Computed values

TaTiSi$_{2}$ [#65]
functional: DFT-r2SCAN
remark: doubtful: it includes the strain energy of another functional's geometry
ΔE$_{f}$: -0.37 eV/atom

(100)-oriented PdNiSi$_{2}$ surface [#31], 8.5-Å-thick slab
functional: DFT-PBEsol
vacuum work function: 4.77 eV

WPt3 [I4/mmm], (100) surface, 5.9 Å film
functional: DFT-PBE
DOS near E$_{F}$ (about ±0.2 eV): 1.027 states/eV per atom

ZrSSe [#156], ultrathin sheet, 1L nanosheet
functional: HSE06@PBE
remark: doubtful
VBM depth below vacuum: 6.26 eV

VSeTe [P-3m1], sheet, 3 layers
functional: rev-vdW-DF2
net magnetization: 0.30 μ_B/atom

Cd$_{3}$HgMgTe$_{5}$ [#8]
functional: DFT-PBE
a-axis lattice constant: 8.089 Å
lattice parameter b: 4.681 Å
unit-cell parameter c: 19.20 Å
density: 5.537 g/cm³
mean nearest-neighbour (NN) spacing: 2.852 Å
Mg–neighbour distance averaged over the 4 closest atoms: 2.828 Å

β-GaSe [#194]
functional: PBE+D3(BJ)
ΔE$_{f}$: -0.56 eV/atom
experiment: GaSe (phase not stated): formation enthalpy = -35 kcal/mol, or -0.759 eV/atom (298 K, combustion calorimetry)

(001)-oriented r-TiAl$_{2}$ surface, 17.9-Å-thick slab
functional: DFT-PBE
vacuum work function: 4.26 eV

(11$\bar{2}$0)-oriented Li$_{2}$F surface [#164], 7.2-Å-thick slab
functional: DFT-PBEsol
surface energy γ: 0.62 J m⁻²

In$_{5}$NAs$_{4}$ [#8], neutral native indium interstitial, 30-atom supercell
functional: DFT-r2SCAN
DOS near E$_{F}$ (about ±0.4 eV): 0.102 states/eV per atom

K$_{2}$Ga$_{3}$ [#139], gallium-site mercury (4-fold site), dopant: Hg, 16.7%
functional: DFT (LDA)
a-axis lattice constant: 6.067 Å
unit-cell parameter c: 14.15 Å
mean distance between the dopant and its 4 nearest neighbours: 2.802 Å
relative change in volume per atom: 2.656 %

spinel ZnGa2O4 [Fd-3m], N substituting for O, 12.5% N
functional: PBE+D3(BJ)
total spin magnetic moment of the cell: 1 μB
largest atomic spin magnetic moment: 0.222 μB

Nb2CN [Pmmn], (010) surface, 8.8 Å film
functional: DFT-PBEsol
vacuum work function: 3.36 eV

In$_{5}$Al$_{2}$N$_{7}$ [#5], neutral vacancy on the aluminum sublattice, 28-atom supercell
functional: DFT-PBEsol
computed widest DOS gap near the Fermi level E$_{F}$: 0.321 eV
computed HOMO-LUMO energy gap ΔE$_{HL}$: 0.321 eV

CdI2-type HfS$_{2}$, neutral interstitial hydrogen, 27-atom cell, S-rich growth conditions
functional: optB88-vdW
remark: doubtful: it includes the strain energy of another functional's geometry
E$_{f}$: 0.89 eV

BNbO4 [I41/amd], (110) surface, 8.9 Å film
functional: PW91
computed direct gap E$_{g}$,dir: 2.616 eV

NaBiS$_{2}$ [#166]
functional: PET-OMAD-S (machine-learned potential)
volume: 23.5 Å^3/atom

(010)-oriented MgV$_{2}$O$_{6}$ surface [#12], 3.5-Å-thick slab
functional: DFT-PBEsol
CBM depth below vacuum: 4.94 eV

PdNb$_{2}$S$_{6}$ [#12], ultrathin sheet, 1L nanosheet
functional: rev-vdW-DF2
vacuum work function: 5.78 eV

MnFeNi [#107]
functional: SevenNet-l3i5 (machine-learned potential)
lowest q = 0 optical phonon frequency ν$_{opt}$ (minus sign if imaginary): 196.0 1/cm

Hf$_{2}$ZrTi$_{2}$N$_{5}$ [#139]
functional: rSCAN
DOS near E$_{F}$ (about ±0.4 eV): 0.355 states/eV per atom

WSeTe [#164], ultrathin sheet, 2-layer
functional: DFT (LDA)
computed direct gap E$_{g}$,dir: 0.824 eV

VSSe [#156], ultrathin sheet, 1L nanosheet
functional: DFT-PBEsol
remark: doubtful
vacuum work function: 4.93 eV

Fe$_{3}$Ni$_{5}$ [#38]
functional: EAM (force field)
polycrystalline shear modulus in the Voigt-Reuss-Hill approximation: 53.52 GPa
E$_{VRH}$: 142.3 GPa
highest Γ-point phonon frequency of the simulation cell: 293.2 1/cm